Calculated properties

At the r2SCAN+U shifted to the HSE06 gap level, NiTeF₆ in R-3, #148 shows an onset of direct absorption at 1 per μm of 4.91 eV, a calculated onset above band gap of 0.09 eV, an onset of direct absorption at 10 per μm of 4.95 eV, a direct absorption at 589 nm of 0.00 per μm and an efficiency of an ideal solar cell 0.5 μm thick by direct absorption of 0.0 %.
According to r2SCAN meta-GGA, La₆CoRhIr₂ in R3, #146 has a permittivity at 633 nm (ε1) of 2.2 and a permittivity at 633 nm (ε2) of 18.
At the r2SCAN meta-GGA level, Pd₅AgP₂ in Immm, #71 shows a permittivity at 633 nm (ε1) of -5.6 and a permittivity at 633 nm (ε2) of 15.
At the r2SCAN+U level, Sr₅Fe₄MoO₁₅ in C2/m, #12 shows a bulk modulus of 161 GPa.
According to r2SCAN meta-GGA, Zr2Co12B7 in P-6 has a states at the Fermi level of 0.43 per eV per atom.
At the r2SCAN meta-GGA level, the 189Os Mössbauer spectrum of Tm3Os in Pnma shows an isomer shift against a source of ¹⁸⁹Ir (Os) of -2.34 mm/s.
According to r2SCAN meta-GGA, the 119Sn Mössbauer spectrum of Y₅Co₂Sn in I4/mcm, #140 has an isomer shift against CaSnO3 or SnO2 (Sn) of 1.73 mm/s, a quadrupole splitting (Sn) of -0.20 mm/s, a field gradient Vzz (Sn) of 2.38 ×10²¹ V/m² and a field gradient's asymmetry (Sn) of 0.45.
At the r2SCAN meta-GGA level, Ca₂Zn₂Sn in Cmmm, #65 shows a permittivity at 633 nm (ε1) of -10 and a permittivity at 633 nm (ε2) of 14.
At the r2SCAN+rVV10 level, CuNi₂Se₃ in P2₁/m, #11 shows an electrons per atom (filled shells, Cu 3d) of 9.6, a band centre from the Fermi level (filled shells, Cu 3d) of -2.98 eV, an electrons per atom (filled shells, Ni 3d) of 8.7, a band centre from the Fermi level (filled shells, Ni 3d) of -2.25 eV, an electrons per atom (filled shells, Se 4p) of 4.5 and a band centre from the Fermi level (filled shells, Se 4p) of -3.75 eV.
At the r2SCAN+U level, Li5PuO5 in C2/m shows a magnetic moment of 0.00 μB/atom.
According to r2SCAN+rVV10 shifted to the HSE06 gap, Rb₂Sn₂SeS₂ in C2/m, #12 has a refractive index at long wavelengths of 2.85, an electronic permittivity of 8.15, a refractive index at 589 nm of 2.94, a birefringence at long wavelengths of 0.490, a birefringence at 589 nm of 1.032 and an onset of direct absorption at 1 per μm of 1.10 eV.
According to HSE06 hybrid DFT, K3AgMgCl6 in R-3m has a calculated band gap of 4.87 eV.
At the r2SCAN meta-GGA level, NbPd₂ in Immm, #71 shows an interband ε2 (0.5 eV) of 30, an interband ε2 (0.75 eV) of 24, an interband ε2 (1 eV) of 25, an interband ε2 (1.25 eV) of 28, an interband ε2 (1.5 eV) of 24 and an interband ε2 (2 eV) of 24.
At the r2SCAN+U level, Rb₃Cr(OH)₆ in R-3c, #167 shows a volume of 12.7 Å³/atom.
According to r2SCAN meta-GGA, CsCl-type OsSi has an electrons per atom (filled shells, Os 5d) of 7.3, a band centre from the Fermi level (filled shells, Os 5d) of -3.92 eV, an electrons per atom (filled shells, Si 3p) of 2.6 and a band centre from the Fermi level (filled shells, Si 3p) of -6.08 eV.
At the r2SCAN meta-GGA level, Ti₄CrAu₃ in P4/mmm, #123 shows a states at the Fermi level of 0.67 per eV per atom.
According to r2SCAN meta-GGA, MgPdGa₂ in Cmcm, #63 has an interband ε2 (3 eV) of 15 and an interband ε2 (5 eV) of 5.2.
At the r2SCAN meta-GGA level, Pt₂CdZn in P4/mmm, #123 shows a plasma frequency of 7.19 eV, a rms Fermi velocity of 11.6 ×10⁵ m/s, a resistivity times mean free path of 11.6 ×10⁻¹⁶ Ω m², a lowest plasma frequency of 6.77 eV, a highest plasma frequency of 7.96 eV and a resistivity times mean free path along best axis of 9.72 ×10⁻¹⁶ Ω m².
Measurements on NiPS3 (C2/m) find a Curie-Weiss temperature of -712 K. According to r2SCAN meta-GGA, NiPS₃ in C2/m, #12 has a Curie Weiss temperature of -158 K.
According to r2SCAN meta-GGA, SrPt₂AlSi in I-4m2, #119 has a plasma frequency of 5.62 eV, a rms Fermi velocity of 7.24 ×10⁵ m/s, a resistivity times mean free path of 11.8 ×10⁻¹⁶ Ω m², a lowest plasma frequency of 3.28 eV, a highest plasma frequency of 6.49 eV and a resistivity times mean free path along best axis of 8.88 ×10⁻¹⁶ Ω m².
According to r2SCAN+U, Gd3Fe4AmO12 in Pm has a formation energy of -2.74 eV/atom.
At the r2SCAN meta-GGA level, NiPdCuGa in I-4m2, #119 shows an interband ε2 (3 eV) of 9.7 and an interband ε2 (5 eV) of 6.2.
According to HSE06 hybrid DFT, KMoO₃(IO₃) in P2₁/c, #14 has a calculated band gap of 4.35 eV.
At the r2SCAN meta-GGA level, Pd₂Au₂Zn₃ in C2/m, #12 (remark: metallic, and in good metals electrons carry most of the heat) shows a bulk over shear modulus of 3.43, a longitudinal sound speed of 3.92 km/s, a transverse sound speed of 1.80 km/s, a mean sound speed of 2.02 km/s, a Debye temperature of 240 K and a minimum lattice thermal conductivity of 0.66 W/(m K).